TiNi3 (space group Pmmn) by r2SCAN+rVV10 => average DOS within approximately ±0.2 eV of the Fermi level 0.467 states/eV per atom
V6C3B (space group R3) by MS0 => average DOS within approximately ±0.2 eV of the Fermi level 0.503 states/eV per atom
Na₂TiN₂ (space group P3̄m1) by HISS => average DOS within approximately ±0.2 eV of the Fermi level 0.166 states/eV per atom
Hf₂IrSi₂ (space group C2/m), pressurized to 2 GPa by LDA => average DOS within approximately ±0.2 eV of the Fermi level 0.470 states/eV per atom
Co3BSn (space group Pm-3m) by LAK => average DOS within approximately ±0.2 eV of the Fermi level 0.745 states/eV per atom
4H-Ag (space group P63/mmc), +2% uniaxial strain along [11-20] by SCAN => average DOS within approximately ±0.2 eV of the Fermi level 0.262 states/eV per atom, mean Fermi speed 14.30 10⁵ m/s, strain-induced change in total energy 0.945 meV atom⁻¹, uniaxial stress σ (positive in tension) 1.470 GPa
kotulskite (PdTe) (space group P6₃/mmc) by MS2 => average DOS within approximately ±0.2 eV of the Fermi level 0.499 states/eV per atom, mean Fermi speed 5.921 10⁵ m/s
La₂Pd₄GaAl₃ (space group P4̄m2), uniaxial strain ∥ [001]: -3.6%, transverse dimensions constant by PBEsol => average DOS within approximately ±0.2 eV of the Fermi level 0.602 states/eV per atom, uniaxial stress σ (positive in tension) -5.575 GPa
TaCo (space group Pnma) by r2SCAN+rVV10 => average DOS within approximately ±0.2 eV of the Fermi level 0.563 states/eV per atom
VRu2NbN4 (space group P3m1) by r2SCAN => average DOS within approximately ±0.2 eV of the Fermi level 0.570 states/eV per atom
WC (space group Fm-3m), on the lattice of TaC by PBEsol => average DOS within approximately ±0.2 eV of the Fermi level 0.566 states/eV per atom
Mn₂RuGa (space group P4/mmm), at the lattice parameters of Mn₂FeGa by PBEsol => average DOS within approximately ±0.2 eV of the Fermi level 1.023 states/eV per atom, mean Fermi speed 2.585 10⁵ m/s, degree of spin polarisation around E_F 31.57 %, maximum local spin moment 2.056 μB, MAE (positive for easy axis) 0.216 meV atom⁻¹, magnetocrystalline anisotropy energy per unit volume (positive values favor an easy axis) 2.981 MJ/m³
TaSe₂ (space group R3̄m), uniaxial strain ∥ [11̄00]: +2.4%, transverse dimensions constant by HSE06+D3(BJ) => average DOS within approximately ±0.2 eV of the Fermi level 0.453 states/eV per atom, mean Fermi speed 6.109 10⁵ m/s
Co₃Si (space group Cmcm) by PBEsol => average DOS within approximately ±0.2 eV of the Fermi level 0.682 states/eV per atom, degree of spin polarisation around E_F -33.48 %, shear modulus (VRH average) 129.8 GPa, VRH Young's modulus 332.2 GPa, maximum local spin moment 1.588 μB, Voigt-Reuss-Hill Poisson ratio ν_VRH 0.279
MnNi₆Hg (space group P4/mmm) by PBEsol => average DOS within approximately ±0.2 eV of the Fermi level 1.188 states/eV per atom, degree of spin polarisation around E_F -25.45 %, maximum local spin moment 3.076 μB, MAE (positive for easy axis) 0.002 meV atom⁻¹, magnetocrystalline anisotropy energy per unit volume (positive values favor an easy axis) 0.033 MJ/m³, m_L (most magnetic element) 0.020 μB
Hf₄Si₂CN (space group P3̄m1) by r2SCAN+D3(BJ)-ATM => average DOS within approximately ±0.2 eV of the Fermi level 0.328 states/eV per atom
Zr₂TaSb (space group P4/mmm) by rSCAN => average DOS within approximately ±0.2 eV of the Fermi level 0.515 states/eV per atom, mean Fermi speed 4.469 10⁵ m/s
BaCaTaNbO₆ (space group F4̄3m), uniaxial strain ∥ [001]: +3%, transverse dimensions constant by PBEsol => average DOS within approximately ±0.2 eV of the Fermi level 0.262 states/eV per atom, strain-induced change in total energy 12.24 meV atom⁻¹, uniaxial stress σ (positive in tension) 9.646 GPa
Zr₂ZnAl (space group P4/mmm) by SOGGA => average DOS within approximately ±0.2 eV of the Fermi level 0.811 states/eV per atom, mean Fermi speed 3.386 10⁵ m/s, shear modulus (VRH average) 48.42 GPa, VRH Young's modulus 127.1 GPa, C11 143.3 GPa, C12 99.70 GPa
BaZnCd₆ (space group P4/mmm), +2% (110) biaxial strain by MS-B86bl => average DOS within approximately ±0.2 eV of the Fermi level 0.465 states/eV per atom
Ir₂PbGa₂ (space group P6₃/mmc) by r2SCAN+rVV10 => average DOS within approximately ±0.2 eV of the Fermi level 0.359 states/eV per atom
Ba₂ZnAl (space group Imm2) by LDA (remark: doubtful) => average DOS within approximately ±0.2 eV of the Fermi level 0.796 states/eV per atom
AgNiAl₂ (space group Pmma) by PBEsol => average DOS within approximately ±0.2 eV of the Fermi level 0.304 states/eV per atom
Nd₂CoO₄ (space group I4/mmm) by HSE06 (remark: doubtful: the run may have ended in a false, metastable or unconverged electronic or spin state) => average DOS within approximately ±0.2 eV of the Fermi level 0.579 states/eV per atom, degree of spin polarisation around E_F 99.98 %